{"compound": "bare (111)-oriented bixbyite In2O3 surface", "system": "etch step *InF2 + HF(g) → *InF2-F + H (on 1 O), where F is shared with In and In (HF splitting its H-F bond; once the site has reacted with 2 HF), in-plane cell area of 1.78 nm²", "method": "r²SCAN+rVV10", "slab HOMO energy vs. vacuum before the reaction step [eV]": -6.66, "vacuum-referenced lowest unoccupied eigenvalue of the slab prior to the step [eV]": -5.24, "change in outward dipole moment per cell from the initial surface to the adsorbed products [e Å]": -0.10}
{"compound": "ZB GaAs", "system": "tungsten interstitial defect, overall spin moment 1 μB when the defect charge is +1, 0 μB when it is 0", "method": "HISS", "remark": "such values missed their lab check", "reorganization energy in charge state +1, from the optimized geometry of charge state 0 [eV]": 0.19, "Huang–Rhys S of the final charge state +1 after a vertical transition at the geometry of charge state 0": 14, "effective vibrational quantum ħΩ at charge +1 along the generalized coordinate Q between charge states +1 and 0 [meV]": 13, "reorganization energy in charge state 0, from the optimized geometry of charge state +1 [eV]": 0.18, "Huang–Rhys S of the final charge state 0 after a vertical transition at the geometry of charge state +1": 12, "effective vibrational quantum ħΩ at charge 0 along the generalized coordinate Q between charge states +1 and 0 [meV]": 15}
{"compound": "hydroxylated wurtzite ZnO(0001) (5.6 bridging OH nm⁻²)", "system": "reaction O-H* + Ta(NMe2)5 → O-Ta(NMe2)4* + HNMe2 (first ligand exchange), surface supercell of 1.08 nm²", "method": "r²SCAN+rVV10", "remark": "the polar slab has an unscreened field", "new Ta-O bond length in the product [Å]": 2.06}
{"compound": "the reaction Ni(CH2CHCH2)(Cp)* → Ni(CH2CCH2)(Cp)* + H* on Si-terminated NiSi2(111) precovered with 5.2 I per nm²", "system": "1.15 nm² cell", "method": "harmonic transition-state theory on rev-vdW-DF2", "remark": "this method missed its lab check on clean surfaces' barriers; may be too fast, as any rise to the separated fragments isn't counted", "log₁₀ of the forward rate constant kf (s⁻¹) at 200 °C": 3.9, "log₁₀ of the forward rate constant kf (s⁻¹) at 300 °C": 5.5, "log₁₀ of the forward rate constant kf (s⁻¹) at 400 °C": 6.6}
{"compound": "gas-phase dissociative ionization e⁻ + GaBr3(OMe2) → GaBr2(OMe2) + Br⁺ + 2 e⁻", "method": "CCSD(T)//ωB97X-D3(BJ)", "remark": "not checked against measurements", "thermodynamic energy threshold E_thr at 0 K [eV]": 15.49}
{"compound": "HfF4(100)", "system": "ligand transfer F* + HI → I* + HF, which hands I to a top Hf atom (originally bonded to 6 F), 1.52 nm² cell", "method": "r²SCAN+rVV10", "remark": "this method missed its lab check on barriers; a lower path may exist", "activation barrier relative to the adsorbed state [eV]": 0.70, "transition-state energy relative to the separated reactants [eV]": 0.03, "reverse barrier from the adsorbed products [eV]": 0.20, "overall barrier including desorption (largest rise from any state to a later one) [eV]": 1.06}
{"compound": "reaction N2H4* → 2 NH2* on Ru(10-15) precovered with 1.2 dmbd per nm²", "system": "1.69 nm² cell, dmbd: 2,3-dimethylbutadiene", "method": "RPBE//rev-vdW-DF2", "remark": "the clean surface's cell may differ in width", "TS energy shift, covered minus clean surface, gas-referenced [eV]": 0.37}
{"compound": "rutile SnO2", "space_group": "No. 136", "system": "tin vacancy adjacent to niobium substituting for tin, charge -2, spin 1/2, about C1 symmetry, nucleus: Sn with 6 O at 1.93 to 2.12 Å, 2.1 Å from the atom with the most spin", "method": "PBEsol on HSE06 geometries", "integrated spin magnetization in the atom's Voronoi volume [electrons]": -0.006}
{"compound": "an extra Co atom in amorphous SiOₓ with x = 1.75", "system": "charge +2, mean over cells' lowest sites", "method": "r²SCAN", "remark": "this method missed its lab check; the glass is a bond-switching model", "shortest Co–X distance (X = any atom) [Å]": 1.97}
{"compound": "the gas-phase oxidative addition Rh(C2H4)Cp + GeH4 → RhH(C2H4)(GeH3)Cp", "method": "ωB97X-D3(BJ)", "q(Rh) (Hirshfeld, product) [e]": 0.29}
{"compound": "gaseous Pt(MeCp)Me2(NH2)", "system": "name: amidodimethyl(methylcyclopentadienyl)platinum", "method": "ωB97X-D3(BJ)", "ZPVE [eV]": 5.810}
{"compound": "3-atom Ag nanocluster on β-Si3N4(10-10) whose surface holds 4.5 NH2 and 4.5 NH per nm²", "system": "lowest-energy 2D structure, lying flat", "method": "r²SCAN+rVV10", "smallest Ag-Ag separation within the cluster [Å]": 2.65, "d_min to surface N [Å]": 2.29, "overall charge state of the cluster from Bader charge analysis [e]": -0.10, "cluster net spin magnetic moment from Hirshfeld analysis [μ_B]": 0.7, "cluster adhesion energy referenced to the unrelaxed gas-phase cluster in its supported shape (positive means bound) [eV]": 2.55}